Computed values

## Pd6TeSe3 [R3]
DFT (r2SCAN) results
average DOS within approximately ±0.4 eV of the Fermi level: 0.376 states/eV per atom
highest Γ-point phonon frequency of the simulation cell: 209.7 1/cm
formation energy referenced to the R32 phases of Pd<sub>3</sub>Te<sub>2</sub> and Pd<sub>3</sub>Se<sub>2</sub>: 1.846 meV atom⁻¹

## CdZn5Te6 [P3m1]
MACE-MPA-0 (machine-learned potential) results
formation energy from the elements: -0.49 eV per atom

## Ba<sub>3</sub>BeN<sub>2</sub>S [P4/mmm, no. 123]
MACE-MPA-0 (machine-learned potential) results
V/N: 24.8 A^3/atom

## KNaO [Cmce, no. 64]
DFT (r2SCAN) results
V/N: 19.5 A^3/atom

## ZnSnN<sub>2</sub> (zinc tin nitride) [R3m, no. 160]
DFT (r2SCAN) results
remark: doubtful
lattice thermal conductivity parallel to c (300 K): 32.71 W m⁻¹ K⁻¹

## Cu<sub>2</sub>HfS<sub>3</sub> [P2<sub>1</sub>/m, no. 11]
DFT (r2SCAN) results
lowest optical-branch frequency at the BZ center (negative for an imaginary mode): 36.78 1/cm

## Cu<sub>2</sub>Ga<sub>2</sub>Te<sub>3</sub>S [C2, no. 5]
MN15 results
V/N: 25.0 A^3/atom

## NbWAl [Fmm2, no. 42]
DFT (PBEsol) results
V/N: 16.2 A^3/atom